[r2SCAN+rVV10] AcSi2 in P6/mmm, (21-30) surface: surface energy γ = 0.86 J/m²
[derived from HSE06, and from the study of self-trapping (r2SCAN+rVV10, with the carrier's self-interaction removed)] Rb4P2S6 in P21/c: calculated band gap minus the self-trapped hole level depth = 2.82 eV
[r2SCAN meta-GGA] Cr8Se13 in P-1, #2: bulk modulus K = 56 GPa
[r2SCAN meta-GGA] Ca3SbN in P63/mmc, (10-10) surface: ionization energy = 3.65 eV
[r2SCAN meta-GGA] Cs2SnO3 in Cmcm, #63, (311)-oriented surface: surface energy γ = 0.40 J/m²
[r2SCAN+rVV10] Na2InGaTe4 in I-42m, #121: magnetic moment per atom = 0.00 μB per atom
[r2SCAN meta-GGA] LiAlW2N4 in Pnnm, #58: ion-clamped dielectric constant (r²SCAN) = 10.27
[DFT (PBEsol)] La7Ni16 in I-42m, #121: bulk modulus K = 112 GPa
[r2SCAN meta-GGA] LuYAl2O6 in Pmn21, #31: calculated direct gap E_g^dir = 6.63 eV
[r2SCAN+rVV10] Sc7MoBr12 in R-3, #148: mass per unit volume = 4.20 g/cm3, ΔE vs. competing phases = 81 meV/atom, crystal binding energy relative to isolated atoms = 4.20 eV/atom
[r2SCAN+rVV10] CuMg2AlTe4 in I-4, #82, (102)-oriented surface: surface energy γ = 0.50 J/m²
[r2SCAN+rVV10] cubic SrNbO3, (110)-oriented surface: work function φ = 2.96 eV
[r2SCAN meta-GGA] BaGeF6 in R-3m, #166: mass per unit volume = 4.86 g/cm3, ΔE vs. competing phases = -123 meV/atom, crystal binding energy relative to isolated atoms = 4.77 eV/atom; vs experiment: density = 4.56 g/cm³
[r2SCAN meta-GGA] SrMg2I6 in P-31m, #162: volume = 38.9 Å^3/atom
[r2SCAN meta-GGA] hexagonal MgB2, (10-12)-oriented surface: work function φ = 3.52 eV
[r2SCAN meta-GGA] AgOs2S2Cl in I4/mmm, #139: bulk modulus K = 64 GPa